First-principles data

PET-OMat-S (machine-learned potential) gives W5MoN6 (space group P3m1) an E_form of -0.19 eV atom⁻¹.

HSE predicts that BaSrCrTaO6 (space group F-43m) (remark: not the ground state) has a V/N of 12.6 A^3/atom.

GGA-PBEsol predicts that ordered InP0.8As0.2 (space group I-4) has a V/N of 25.9 A^3/atom.

GGA-PBEsol predicts that AgHfPO5 (space group C2/c) has a ⟨d⟩ from the P site to its 4 NNs of 1.548 Å.

PET-MAD-S 1.6 (machine-learned potential) gives ordered Sn0.25Ge0.75S2 (space group P-4) a Voigt–Reuss–Hill shear modulus of 14.60 GPa, a Hill-averaged Young's modulus of 36.13 GPa, an elastic modulus C11 of 40.24 GPa, an elastic modulus C12 of 2.75 GPa, an elastic modulus C13 of 23.27 GPa and an elastic modulus C33 of 42.29 GPa.

HSE predicts that YPdP (space group P6_3/mmc) (+2% isotropic strain within the (0001) plane) (remark: doubtful: the k-mesh, or the interpolation on it, may be too coarse) has a DOS within ~0.2 eV of E_F of 0.260 states/eV per atom.

rVV10 predicts that ZnSbSe2S (space group P-1) has a V/N of 25.4 A^3/atom.

GGA-PBEsol predicts that LaRuZnB2 (space group I-4m2) has a V/N of 14.6 A^3/atom.